1. B1 rubidium fluoride(001), 11.5 Å film: HSE06@PBE CBM depth below vacuum 0.66 eV
2. lanthanum ditelluride(100) [Pma2], 20.3 Å film: DFT (PBEsol) work function 4.46 eV